cubic Cu (space group Fm-3m, No. 225), solute element Zn at the (100)-oriented free surface, substitutional Zn on a step-edge Cu site of unreconstructed vicinal (9 -1 1), 11.4 Å wide terraces, one Zn every 7.6 Å along the [011] step direction; GGA-PBEsol (remark: converged only to about 0.04 eV); work function change relative to the clean surface: -0.04 eV
hexagonal Ru (space group P63/mmc, No. 194), atomic S adsorbate on the (0001)-oriented surface, (01-19) vicinal, no reconstruction, step B (close-packed, triangular microfacet), alternating A/B steps, average terrace width 10.5 Å, S* in a mid-terrace hcp hollow, CN = 3 (terrace Ru), 1 S/8.1 Å of step; GGA-PBEsol (remark: converged only to about 0.04 eV); work function change relative to the clean surface: 0.01 eV